First-principles data

formula & symmetry & system & functional & remark & result \\
\hline
Zr2CrZn & P4/mmm & Ni at the Cr position, substituted fraction x = 1/8 & PBEsol & doubtful: two programs disagree under PBEsol & total magnetization of the cell 3.059 μB \\
diamond cubic Si & Fd-3m & F substituting for Si, 1 in 32 & r²SCAN & - & total magnetization of the cell 1 μB; largest atomic spin magnetic moment 0.239 μB \\
GaAlAsSb & P3m1 & neutral Al on the As site, calculated in a cell of 36 atoms & LDA & doubtful: the moment doesn't fit the electron count, so bands are partly filled on this k-mesh & total magnetization of the cell 0.857 μB; largest atomic spin magnetic moment 0.190 μB \\
gurimite (Ba3V2O8) & - & Ru at the vanadium position, substituted fraction x = 1/8 & PBEsol & - & total magnetization of the cell 1 μB; largest atomic spin magnetic moment 0.450 μB \\
Cd2ZnS2Te & P3m1 & neutral Cd vacancy (site 1 of 4), 36-atom cell & PBEsol & doubtful & total magnetization of the cell 0.211 μB; largest atomic spin magnetic moment 0.025 μB \\
CrTi2ZrN4 & R3m & O at the N position (next to 3 Cr and 3 Ti), substituted fraction x = 1/16 & HSEsol & - & total magnetization of the cell 8.084 μB; largest atomic spin magnetic moment 2.381 μB \\
cinnabar CdTe & - & Ni at the Cd position, doped with 8.33% nickel & PBEsol & doubtful: the moment doesn't fit the electron count, so bands are partly filled on this k-mesh & total magnetization of the cell 1.111 μB; largest atomic spin magnetic moment 0.657 μB \\
BaFe2B2O7 & R32 & N at the O position (2-fold site), substituted fraction x = 1/28 & r²SCAN & not the ground state; doubtful & total magnetization of the cell 39 μB \\
La3NTe3 & C2/m & C at the N position, substituted fraction x = 1/4 & r2SCAN+D3(BJ)-ATM & - & total magnetization of the cell 1 μB; largest atomic spin magnetic moment 0.273 μB \\
K2PbSeTe & P21/m & neutral Pb-site vacancy, calculated in a cell of 40 atoms & PBEsol & doubtful: the moment doesn't fit the electron count, so bands are partly filled on this k-mesh & total magnetization of the cell 0.742 μB; largest atomic spin magnetic moment 0.378 μB \\
RbSc5Te8 & C2/m & neutral Te-site vacancy (site 2 of 4), calculated in a cell of 28 atoms & SCAN & doubtful: the moment doesn't fit the electron count, so bands are partly filled on this k-mesh & total magnetization of the cell 1.644 μB; largest atomic spin magnetic moment 0.196 μB \\
LiLuSTe & P3m1 & Cl substituting for Te, 1 in 9 & SCAN+rVV10 & doubtful: the moment doesn't fit the electron count, so bands are partly filled on this k-mesh & total magnetization of the cell 0.749 μB; largest atomic spin magnetic moment 0.048 μB \\